| crystal | symmetry | case | theory | remark | result |
|---|---|---|---|---|---|
| PbAl2ZrO6 | R32 | - | r2SCAN meta-GGA | - | hole effective mass mh* harmonically averaged over directions 1.282 m_e |
| O3-NaCoO₂ | - | under 20 GPa pressure | revPBE | - | hole effective mass mh* harmonically averaged over directions 3.632 m_e |
| Zn₅SSe₂Te₂ | Imm2, #44 | under uniaxial strain of -1.6% in the [100] direction | DFT (PBEsol) | - | hole effective mass mh* harmonically averaged over directions 0.212 m_e; ΔE vs. the undeformed cell 1.595 meV atom⁻¹; stress along the uniaxial loading direction (positive for tension) -1.250 GPa |
| RbPbBr₃ | Pm3̄m, #221 | in the unit cell of RbCdBr₃ | WC | doubtful: the gap is so narrow that the bands may be inverted | hole effective mass mh* harmonically averaged over directions 0.022 m_e |